DFT results

crystal & case & functional & kinetic energy of the Zn along the normal (at 67.01 fs) [eV] & kinetic energy of the Zn along the normal (at 79.61 fs) [eV] & kinetic energy of the Zn along the normal (at 97.02 fs) [eV] & kinetic energy of the Zn along the normal (at 118.01 fs) [eV] & kinetic energy of the Zn along the normal (at 140.33 fs) [eV] & kinetic energy of the Zn along the normal (at 161.32 fs) [eV] \\
\hline
bare (10$\bar{1}$0) surface of wurtzite ZnO & recoil ejection of Zn from the surface, Zn sitting 0.84 Å below the top atom, 4-fold coordinated to substrate O, one run after a 14.72 eV kick straight out along the normal, lateral cell area 1.34 nm², 0 K & r2SCAN molecular dynamics & 4.67 & 3.47 & 2.28 & 1.91 & 1.88 & 1.76 \\